Simulation summary

compound  space group  system  method  remark  result
β-phase Si<sub>3</sub>N<sub>4</sub> (0001) surface with areal densities of 6.0 NH<sub>2</sub>/nm² and 6.0 NH/nm²  -  band of the symmetric stretch of H bonded to two B (one mode per cell) at the reacting site after the step N-H* + B2H6 → N-B2H5* + H2, 1.5 nm² cell  rev-vdW-DF2  such values missed their lab check in r2SCAN+rVV10; the product may have lower forms  harmonic wavenumber 1961 cm-1
zinc-blende CdTe  F-43m  P on Te's site next to interstitial H, charge 0, C3v symmetry, local vibrational mode: the highest of 4, mainly a stretch of P-H  HSE06 at r2SCAN's lattice  the structure may be metastable in r2SCAN  harmonic wavenumber (64-site cell, one k-point) 2334 cm-1